DFT results

We ran LC-ωPBE-D3(BJ)/SMD//B3LYP-D4 on the aqueous oxidation of the Si-Si bond of SiF3-SiF3 (a cluster model of silicon) by peracetic acid (stepwise oxidation mechanism, 3 additional explicit waters, etchant concentration 1 mol/L) (remark: this method missed its lab check; no saddle was found, so a constrained structure stands in for it) and found that its Gibbs energy of the fourth transition state relative to the separated reactants (Si-O breaks and H transfer, 25 °C) is 3.6 kJ/mol.